Simulation summary

Q: What does r2SCAN meta-GGA give for MgSc8SiS10 (P-1)?
A: The electronic density of states at the Fermi level N(E$_F$) is 0.245 per eV per atom.

Q: What does r2SCAN meta-GGA give for BaCaZn (P4/nmm)?
A: The electronic density of states at the Fermi level N(E$_F$) is 0.89 per eV per atom.

Q: What does r2SCAN meta-GGA give for La$_{11}$YRu$_{36}$Si$_{23}$C (Amm2)?
A: The electronic density of states at the Fermi level N(E$_F$) is 0.29 per eV per atom.

Task: estimate the r2SCAN meta-GGA result for Al2Ge9 (Pmma).
Answer: electronic density of states at the Fermi level N(E$_F$) 0.157 per eV per atom

Task: estimate the r2SCAN meta-GGA result for AgMg$_8$Cd$_7$Te$_{16}$ (Pm).
Answer: electronic density of states at the Fermi level N(E$_F$) 0.29 per eV per atom

Task: estimate the r2SCAN meta-GGA result for TaMo$_{35}$N$_{19}$ (Cm).
Answer: electronic density of states at the Fermi level N(E$_F$) 0.429 per eV per atom

Task: estimate the r2SCAN meta-GGA result for ScCoGe (P$\bar{6}$2m).
Answer: electronic density of states at the Fermi level N(E$_F$) 0.30 per eV per atom

Q: What does r2SCAN meta-GGA give for Mn$_2$InN (P6$_3$/mmc)?
A: The electronic density of states at the Fermi level N(E$_F$) is 0.26 per eV per atom.

Q: What does r2SCAN meta-GGA give for CsNb$_5$W$_4$Si$_{18}$N$_{36}$ (P$\bar{6}$)?
A: The electronic density of states at the Fermi level N(E$_F$) is 0.13 per eV per atom.

Q: What does r2SCAN+D4 give for Y$_2$Cu$_2$O$_2$(OH)SeS (R$\bar{3}$m)?
A: The electronic density of states at the Fermi level N(E$_F$) is 0.24 per eV per atom.

Q: What does r2SCAN meta-GGA give for CaGe (Cmcm)?
A: The electronic density of states at the Fermi level N(E$_F$) is 0.337 per eV per atom.

Task: estimate the r2SCAN meta-GGA result for CaRhO3 (R-3).
Answer: electronic density of states at the Fermi level N(E$_F$) 0.083 per eV per atom

Q: What does r2SCAN meta-GGA give for TaNi$_4$IrCuTe$_2$ (C2/m)?
A: The electronic density of states at the Fermi level N(E$_F$) is 0.364 per eV per atom.

Q: What does r2SCAN meta-GGA give for Mg$_5$RhPd$_5$Bi (Pmmm)?
A: The electronic density of states at the Fermi level N(E$_F$) is 0.34 per eV per atom.

Task: estimate the r2SCAN+rVV10 result for TaNi$_5$PoSe (Cmmm).
Answer: electronic density of states at the Fermi level N(E$_F$) 0.47 per eV per atom

Task: estimate the r2SCAN meta-GGA result for Ba$_2$Mg$_{14}$Pt$_8$Cu$_{21}$ (P$\bar{3}$m1).
Answer: electronic density of states at the Fermi level N(E$_F$) 0.334 per eV per atom

Task: estimate the r2SCAN meta-GGA result for Co$_{15}$RuAl$_{15}$B (Cm).
Answer: electronic density of states at the Fermi level N(E$_F$) 0.155 per eV per atom

Q: What does r2SCAN meta-GGA give for Ag$_4$CrSn$_3$Te$_8$ (R$\bar{3}$m)?
A: The electronic density of states at the Fermi level N(E$_F$) is 0.25 per eV per atom.